{"formula": "the reaction ZrCp2Cl2* → Zr(cyclo[CCHCHCHCH])CpCl2* + H* on Si-terminated ZrSi2(021) (axes c < a < b)", "xc": "harmonic transition-state theory on RPBE//rev-vdW-DF2", "remark": "the barrier may be far too high, as the path may not begin at the reactant's lowest pose; the reactant is unbound in this method, so this means little", "log₁₀ of the forward rate constant k_f (s⁻¹) at 200 °C": 0.9, "log₁₀ of the forward rate constant k_f (s⁻¹) at 300 °C": 2.9, "log₁₀ of the forward rate constant k_f (s⁻¹) at 400 °C": 4.3}